DFT results

Crystal	Space group	Method	Remark	Energy difference ΔE with respect to the wurtzite phase [meV per atom]
GaN	P-6m2	GFN1-xTB (tight binding)	-	588.6
AlN	F-43m	PBE	doubtful: it includes the strain energy of another functional's geometry	22.53
InN	P63/mmc	revPBE	doubtful: it includes the strain energy of another functional's geometry	392.2